DFT results

Formula, Space group, System, experiment, Theory, Remark, Calculated band gap [eV]
SnPtGe, "F-43m, cubic", -, -, WC, -, 0.00
Ta2MoN3(110) slab, "Pmc21, orthorhombic", 8.2 Å thick, -, HSE06, -, 0.00
B2 ScAl, Pm-3m, -, -, HSE06, -, 0.00
Al8Si(101) slab, "I4/mmm, tetragonal", 3.6 Å thick, -, HSE12, -, 0.00
WRu5(10-10) slab, "P-62m, hexagonal", 4.1 Å thick, -, PBEsol, -, 0.00
SrAs2S6, P-31m, -, -, HSE12, -, 1.43
Ta3Al2C, "P4132, cubic", -, -, MS1, -, 0.00
ordered Cs0.75K0.25VN2, "P-4m2, tetragonal", -, -, DD-PBE0, "doubtful: differences from other cells or methods may come from unequal k-meshes, smearings or other settings", 0.83
CaZn3Al(100) slab, "I4mm, tetragonal", 10.4 Å thick, -, SOGGA, -, 0.00
RbSrSb(100) slab, "P4/nmm, tetragonal", 14.0 Å thick, -, HSEsol, -, 1.26
ordered InTe0.5Se0.5, "P63mc, hexagonal", "free-standing 2D crystal, 2 layers thick", -, HSE06+D3, -, 1.50
YNi2Al2, "I4/mmm, tetragonal", -, -, HSE12s+SOC, -, 0.00
Co2NiCu(11-20) slab, "P3m1, trigonal", 7.4 Å thick, -, HSE06, -, 0.00
L21 DyAg2In(110) slab, -, 4.9 Å thick, -, PBEsol+SOC, -, 0.00
SrAgGa6, "P4/mmm, tetragonal", -, -, rMS-RPBEl, -, 0.00
NbW2S4Te2, Cm, -, -, HSE06, -, 0.00
Ti2PdSi2, "P4/mbm, tetragonal", -, -, HSE06, -, 0.00
Mn2B, I4/mcm, "(100) surface, 10.0 Å film", "bulk Mn2B (phase not stated): band gap 0 eV (a metal, no gap)", r2SCAN, -, 0.00
Ti3Mo3Al2, R32, "(10-10) surface, 8.1 Å film", -, HSE06, -, 0.00
RuIrNi2Al4, R-3m, -, -, SOGGA, -, 0.00
Cs2PbCl2Br2(100) slab, "I4/mmm, tetragonal", 8.4 Å thick, -, HSE06, -, 3.61
YSnSbO6, P-31m, -, -, mBJ, -, 3.54
Ti4C2SbP(11-20) slab, "P-6m2, hexagonal", 4.8 Å thick, -, HSE06, -, 0.00
PtS2Cl2, "C2/m, monoclinic", "free-standing 2D crystal, 1 monolayer", -, evGW0@r²SCAN, -, 2.34